DFT results

Formula, Symmetry, System, Method, Remark, Result
Pt2S2SeTe, No. 6, "iodine on the tellurium site (I_Te), 1-in-4 replacement", PBE+D3(BJ), -, energy of substitution 0.41 eV
ScGaAlN3, Imm2, "neutral Ga vacancy, 30-atom cell", HSE06, "doubtful: the moment doesn't fit the electron count, so bands are partly filled on this k-mesh", calculated widest DOS gap near the Fermi level E_F 2.159 eV; calculated energy separation between the highest filled and lowest empty states 0.000 eV; total spin magnetic moment of the cell 2.494 Bohr magnetons; largest on-site spin moment 0.393 Bohr magnetons